1. Rh interstitial in a-GeSe2, for q = 0, averaged over cells with only the lowest-energy site of each counted: r2SCAN (remark: this method missed its lab check; a learned potential made the glass; the guest binds to a flaw of the glass in some cells; an electronic state is unsure) NN distance around Rh 2.40 Å